DFT results

Task: estimate the r2SCAN+rVV10 result for Ga2S3 (Cmc21).
Answer: E_form -0.78 eV atom⁻¹
Measurements on Ga2S3 (Cc) find a formation enthalpy of -516.3 kJ/mol (298 K).

Task: estimate the r2SCAN, averaged at 300 K result for Pb2SiSe4 (P2/c).
Answer: direction-averaged hole mass 0.24 m0

Task: estimate the r2SCAN meta-GGA result for rock-salt LaAs.
Answer: E_form -1.83 eV atom⁻¹
Measurements on LaAs (Fm-3m) find a formation enthalpy of -73 kcal/mol, or -1.58 eV/atom (NaCl structure).

Task: estimate the a calculation of effective masses (r2SCAN on HSE06's structure, without spin-orbit coupling) result for Al2CTe (I-42d).
Answer: lowest hole effective mass in any crystal direction 0.65 m0, hole effective mass in the heaviest direction 0.85 m0, VB1–VB2 splitting at the VBM 0.08 eV, smallest splitting between the lowest and next conduction bands near the conduction band minimum 1.01 eV and min[E_VB1(k) − E_VB2(k)] for the top two valence bands near the VBM (r2SCAN) 0.01 eV

Q: What does r2SCAN+rVV10 give for Li2Ca5Hf10N16 (R-3m)?
A: The spectral width of the transparent region above the lowest plasmon frequency is 0.08 eV, the hyperbolic bandwidth is 0.35 eV, the chroma C* is 21, the CIELAB lightness is 43, the CIELAB red–green component is 17 and the b* value is -13.

Task: estimate the r2SCAN, of the electrons alone, at long wavelengths result for Na3PO4 (Cmcm).
Answer: double refraction 0.001 and optical index n 1.464
Experimentally, Na3PO4 (P-421c) has a refractive index of 1.508 (at 589 nm, greatest principal value).

Task: estimate the r2SCAN meta-GGA result for Ca2PtIn (Fm-3m).
Answer: mean atomic volume 23.9 Å³/atom

Task: estimate the r2SCAN+rVV10 result for Zn(OH)I (Cc) (remark: without LO-TO splitting).
Answer: ω_max(Γ) 3677 cm^-1

Task: estimate the r2SCAN meta-GGA result for K2PdBr2F2 (Cmmm).
Answer: D_calc 3.76 g/cm3 and cohesive energy (E_coh) 3.30 eV atom⁻¹

Task: estimate the r2SCAN+rVV10 result for rhombohedral g-C3N4.
Answer: D_calc 2.52 g/cm3, ΔE vs. competing phases 329 meV/atom and cohesive energy (E_coh) 5.74 eV atom⁻¹
As measured, C3N4 (cubic (c-C3N4), primitive) has a density of 2.62 g/cm³ (X-ray density, recovered to ambient, X-ray diffraction).

Q: What does DFT (PBE) give for Sc2NiCu (Fm-3m)?
A: The magnetic moment per atom is 0.00 μB/atom.

Task: estimate the DFT (PBE) result for C15 LaRh2.
Answer: E_form -0.68 eV atom⁻¹

Task: estimate the r2SCAN+rVV10 result for hexagonal LiBH4 (P63mc).
Answer: D_calc 0.69 g/cm3 and cohesive energy (E_coh) 3.21 eV atom⁻¹
Measurements on LiBH4 (Pnma) find a density of 0.68 g/cm³.

Q: What does r2SCAN meta-GGA give for LiYIn2 (Fm-3m)?
A: The magnetic moment per atom is 0.00 μB/atom.

Task: estimate the Boltzmann equation in PET-MAD, on a structure that the potential relaxed and DFT didn't result for RbNaNb2S4 (P-3m1) (temperature: 300).
Answer: coherence fraction κC/κL at room temperature (MLIP, BTE) 1 %, four-phonon scattering fraction for heat-carrying phonons at room temperature (BTE, MLIP) 8 % and MFP below which phonons contribute 50% of κ_lat at room temperature (ML potential, BTE) 28.4 nm

Task: estimate the optB86b-vdW result for (HF)4(NF3) (P1).
Answer: magnetic moment per atom 0.00 μB/atom

Task: estimate the r2SCAN+rVV10, averaged at 300 K result for CsAg3Se2 (C2/m).
Answer: direction-averaged hole mass 0.67 m0

Task: estimate the r2SCAN meta-GGA result for Sc3Ti4Ta3O20 (Cmmm).
Answer: ε_inf 5.64, lowest optical phonon frequency at Γ -10 cm^-1 and highest zone-centre vibrational frequency including the LO shift 839 cm^-1

Task: estimate the r2SCAN meta-GGA result for Li3RhAl2 (P4/mmm).
Answer: calculated Eg 0.00 eV

Task: estimate the r2SCAN+rVV10 result for TiCu2Si2 (I4/mmm).
Answer: magnetic moment per atom 0.00 μB/atom

Q: What does r2SCAN meta-GGA give for Cd4N2Te (R3)?
A: The D_calc is 5.06 g/cm3, the ΔE vs. competing phases is 378 meV/atom and the cohesive energy (E_coh) is 2.09 eV atom⁻¹.

Task: estimate the r2SCAN+rVV10 result for the (2 1 0) surface plane of B1 KCl.
Answer: surface energy σ 0.31 J/m^2
Experimentally, KCl (Fm-3m) has a surface energy of 0.11 J/m² (298 K).

Q: What does r2SCAN, for the best-conducting or the mean polarisation give for ZrNi2P2 (I4/mmm) (remark: above a zero of ε1 at 1.59 eV that is too damped to count)?
A: The lowest plasmon excitation energy (polarization-averaged or polarized along the best-conducting direction) is 21.02 eV.

Q: What does r2SCAN meta-GGA give for LiRhPtGe (F-43m)?
A: The D_calc is 12.00 g/cm3, the ΔE vs. competing phases is 8 meV/atom, the cohesive energy (E_coh) is 4.79 eV atom⁻¹ and the total DOS at the Fermi energy is 0.46 per eV per atom.

Task: estimate the phonons alone in r2SCAN, at 300 K result for Ca2TlN (R-3m).
Answer: electron MFP at room temperature from r²SCAN 2.6 nm

Q: What does r2SCAN meta-GGA give for Nd2Ti2O7 (I-42d)?
A: The E_form is -3.55 eV atom⁻¹.

Task: estimate the r2SCAN with spin-orbit coupling result for Sr3SnS4 (R3m).
Answer: Rashba parameter at the conduction band minimum (r2SCAN) 1.44 eV Å, proportion of conduction band edge spin polarization along one axis, r2SCAN meta-GGA 50 %, overall single-axis fraction of the CBM spin texture (r2SCAN) 50 % and valence-band-edge valley splitting calculated with r²SCAN 0.000 meV

Q: What does r2SCAN meta-GGA give for Ti2CP (P63/mmc)?
A: The D_calc is 4.57 g/cm3, the ΔE vs. competing phases is 20 meV/atom, the cohesive energy (E_coh) is 6.22 eV atom⁻¹ and the total DOS at the Fermi energy is 0.61 per eV per atom.

Task: estimate the r2SCAN meta-GGA result for Nb7Bi (Pm-3).
Answer: magnetic moment per atom 0.00 μB/atom

Q: What does r2SCAN meta-GGA give for BaGaH5 (P21)?
A: The mean atomic volume is 12.0 Å³/atom.

Task: estimate the r2SCAN+rVV10 result for Na2SnF6 (Fddd) (remark: without LO-TO splitting).
Answer: ω_max(Γ) 595 cm^-1

Q: What does r2SCAN meta-GGA give for Cu2CoAlO4 (P-3m1) (temperature: 300, grain: 20)?
A: The largest eigenvalue of κ_lat (r2SCAN, phonon BTE, T = 300 K) is 84.01 W m-1 K-1, the smallest eigenvalue of the κL tensor at room temperature (r2SCAN-BTE) is 75.89 W m-1 K-1, the ratio of κL in the most conductive direction to that in the least conductive at room temperature (Boltzmann transport, r²SCAN) is 1.11, the isotropic average of the lattice thermal conductivity tensor at room temperature without isotopic disorder (phonon Boltzmann equation, r2SCAN meta-GGA) is 79.95 W m-1 K-1, the average phonon linewidth-to-frequency ratio at room temperature from the Boltzmann transport equation with r2SCAN is 1.5 % and the off-diagonal fraction κOD/κL at room temperature (BTE, r2SCAN) is 0.0 %.